Simulation summary

SiCl4/hydroxylated m-HfO2(001), bridging OH density 7.6 nm⁻², coverage 0.95 × 10¹⁴ cm⁻², molecular state / r²SCAN+rVV10 / distortion energy of the surface on adsorption 1.55 eV / adsorbate deformation energy 3.09 eV / adsorbate-surface interaction energy relative to the deformed fragments -6.34 eV / nonlocal correlation contribution to the adsorption energy (dispersion) -0.58 eV / ZPE change on adsorption 0.03 eV / highest harmonic ν̃ of the adsorbate 887 cm⁻¹
SrCp2 adsorbed on α-cristobalite SiO2(101) with 4.9 single silanols per nm², coverage 0.61 × 10¹⁴ cm⁻², molecular state / r²SCAN+rVV10 / distortion energy of the surface on adsorption 0.43 eV / adsorbate deformation energy 0.29 eV / adsorbate-surface interaction energy relative to the deformed fragments -2.43 eV / nonlocal correlation contribution to the adsorption energy (dispersion) -0.48 eV